* PdBi2 (#164): r2SCAN+rVV10 mass per unit volume 11.25 g/cm^3, cohesion energy 3.33 eV per atom, N(EF) 0.544 per eV per atom [observed: PdBi2 (froodite, C2/m): density = 11.5 g/cm³ (synthetic, measured)]